Formula & Space group & Case & Theory & Remark & Result \\
\hline
orthorhombic TiRhPtAu & Pmmm, orthorhombic & - & PET-OMAD-S (machine-learned potential) & - & shear modulus (Hill average) 109.0 GPa; Young's modulus (Hill average) 281.0 GPa; Poisson's ratio (Hill average) 0.289; longitudinal speed of sound in a polycrystal 4.920 km/s; transverse speed of sound in a polycrystal 2.681 km/s; elastic Debye temperature 362.1 K \\
orthorhombic Ga3AlSbAs3 & Pmm2, orthorhombic & - & AM05 & doubtful: it includes the strain energy of another functional's geometry & formation energy -0.3 eV per atom \\
In3Ga2B2Bi7 & R3m & - & LDA & - & density of states within about 0.4 eV of the Fermi level 0.223 states/eV per atom \\
trigonal Li3CeBi2 & P-3m1, trigonal & under biaxial strain of +1.5% in the (10-10) plane & r²SCAN & without LO-TO splitting & highest zone-center phonon frequency 350 cm⁻¹ \\
orthorhombic V2Ag3Au5 & Amm2, orthorhombic & - & PBEsol & doubtful & formation energy 0.0 eV per atom \\
monoclinic ZnGePAs & Cc, monoclinic & - & HSE06 & - & formation energy -0.3 eV per atom \\
Sr4Mg4Si3Ge & Pm & - & PET-OMAD-S (machine-learned potential) & - & shear modulus (Hill average) 32.74 GPa; Young's modulus (Hill average) 78.10 GPa; highest zone-centre vibration of the computed cell 268.8 cm⁻¹; energy of mixing from SrMgSi and SrMgGe in the Pnma structure -0.265 meV/atom; Poisson's ratio (Hill average) 0.193; longitudinal speed of sound in a polycrystal 5.047 km/s \\
rhombohedral CaIn2TiO6 & R3, rhombohedral & pressure: 3 GPa & PBEsol & - & static dielectric constant 17 \\
hexagonal ZrNi2Hg3 & P6/mmm, hexagonal & - & PBEsol+DMFT & - & largest lasting moment of a d shell in the paramagnet 0.087 μB; largest instantaneous moment of a d shell 0.956 μB; mass enhancement of the quasiparticles 1.243 \\
tetragonal BAl4As4Sb & I-4m2, tetragonal & sheared by +1.5% between the [100] and [001] axes & PBEsol & - & lowest optical phonon at the zone centre (negative if imaginary) 52.61 cm⁻¹ \\
AgAuZnCl4 & I-4 & - & PET-OMAD-S (machine-learned potential) & - & highest zone-centre vibration of the computed cell 278.7 cm⁻¹ \\
monoclinic Ga3AlSbP3 & Pm, monoclinic & constrained to the Ga3AlSbAs3 lattice & r²SCAN & without LO-TO splitting & highest zone-center phonon frequency 356 cm⁻¹ \\